Simulation summary

KHgClF2 [Pm]; r²SCAN; density 4.89 g/cm³; cohesive energy 2.79 eV/atom
SrFeSn2O6 [P63/mcm]; r²SCAN+U; density 5.30 g/cm³; energy above competing phases 58 meV/atom
Eu3Al2F12 [P-3]; GGA-PBE; density 4.75 g/cm³; energy above competing phases 34 meV/atom; cohesive energy 5.19 eV/atom
CsCr2F6 [Imma]; r²SCAN+rVV10; density 4.13 g/cm³; energy above competing phases 11 meV/atom; cohesive energy 4.57 eV/atom; states at Fermi level 0.32 per eV per atom
SnSi7 [I-42m]; GGA-PBE; density 2.97 g/cm³; cohesive energy 4.32 eV/atom
Li3MnAgBi2 [I212121]; r²SCAN+rVV10; density 6.76 g/cm³; energy above competing phases 66 meV/atom; cohesive energy 2.69 eV/atom
HgSiN2 [Pna21]; r²SCAN; density 8.71 g/cm³; energy above competing phases 414 meV/atom; cohesive energy 4.01 eV/atom
YNb2Os3 [P4/mmm]; r²SCAN; density 13.36 g/cm³; energy above competing phases 53 meV/atom; cohesive energy 7.15 eV/atom; states at Fermi level 0.31 per eV per atom
MnTaWO6 [P42nm]; GGA-PBE; density 8.19 g/cm³; energy above competing phases 70 meV/atom; cohesive energy 6.53 eV/atom
La9Ni2Sb8 [P31m]; r²SCAN; density 6.23 g/cm³; energy above competing phases 100 meV/atom; cohesive energy 4.66 eV/atom
SiAs2O5 [P-421m]; r²SCAN+rVV10; density 3.30 g/cm³; energy above competing phases 97 meV/atom; cohesive energy 5.01 eV/atom
MgMnIrSn [F-43m]; r²SCAN; density 9.84 g/cm³; energy above competing phases 125 meV/atom; cohesive energy 4.09 eV/atom; states at Fermi level 0.19 per eV per atom
Pt3Au [Pm-3m]; r²SCAN; density 20.57 g/cm³; energy above competing phases 49 meV/atom; cohesive energy 5.07 eV/atom; states at Fermi level 0.85 per eV per atom
BaPtO3 [C2/m]; r²SCAN; density 8.20 g/cm³; energy above competing phases 24 meV/atom; cohesive energy 4.94 eV/atom
KCuMn3S4 [Ima2], non-spin-polarized; GGA-PBE; density 3.56 g/cm³; cohesive energy 3.73 eV/atom; states at Fermi level 0.91 per eV per atom
CaIrSn3 [I4mm]; GGA-PBE; density 7.57 g/cm³; cohesive energy 4.13 eV/atom; states at Fermi level 0.36 per eV per atom
M-YTaO4 [C2/c]; r²SCAN; density 7.54 g/cm³; energy above competing phases -62 meV/atom; cohesive energy 7.47 eV/atom; vs measured: YTaO4 (phase not stated): density 7.5 g/cm³ (Nb-activated phosphor)
Sb2TeS [P21/m]; vdW-DF-cx; density 5.78 g/cm³; energy above competing phases 43 meV/atom; states at Fermi level 0.05 per eV per atom
Bi2InTe3Cl3 [R3]; r²SCAN+rVV10; density 5.83 g/cm³; energy above competing phases 24 meV/atom; cohesive energy 2.91 eV/atom
LiLaIrIn4 [P4/mmm]; r²SCAN; density 7.90 g/cm³; cohesive energy 3.62 eV/atom; states at Fermi level 0.47 per eV per atom
WF3 [R32]; r²SCAN+U; density 6.81 g/cm³; energy above competing phases 92 meV/atom
Cs2SnSe3 [C2/m]; GGA-PBE; density 4.00 g/cm³; energy above competing phases -39 meV/atom; cohesive energy 3.03 eV/atom
RbNaS3 [Cmc21]; r²SCAN+rVV10; density 2.52 g/cm³; energy above competing phases 22 meV/atom; cohesive energy 3.12 eV/atom
Ba2La2Cu4O9 [P4mm]; r²SCAN; density 6.59 g/cm³; energy above competing phases 41 meV/atom; cohesive energy 5.24 eV/atom; states at Fermi level 0.12 per eV per atom
DyPt2Si [Pnma]; r²SCAN; density 13.89 g/cm³; energy above competing phases -4 meV/atom; states at Fermi level 0.38 per eV per atom
RbKO [Pnma]; r²SCAN; density 3.66 g/cm³; energy above competing phases 7 meV/atom; cohesive energy 2.59 eV/atom
CoRhIn2 [P4/mmm]; GGA-PBE; density 10.02 g/cm³; energy above competing phases 131 meV/atom; cohesive energy 3.96 eV/atom; states at Fermi level 0.43 per eV per atom
Rb3NiO2 [P42/mnm]; r²SCAN; density 4.00 g/cm³; energy above competing phases -26 meV/atom; cohesive energy 3.21 eV/atom
Li4Eu2InSb [R-3m]; r²SCAN; density 5.38 g/cm³; energy above competing phases 49 meV/atom; cohesive energy 2.49 eV/atom; states at Fermi level 0.25 per eV per atom
Mg5ZnAs4 [C2]; r²SCAN+rVV10; density 3.73 g/cm³; energy above competing phases 84 meV/atom; cohesive energy 2.91 eV/atom
AgPbBiTe3 [Imm2]; r²SCAN+rVV10; density 8.16 g/cm³; cohesive energy 2.97 eV/atom; states at Fermi level 0.057 per eV per atom
Ca(H2SO4)(SO4)·H2O [P-1]; r²SCAN+rVV10; density 2.30 g/cm³; cohesive energy 4.36 eV/atom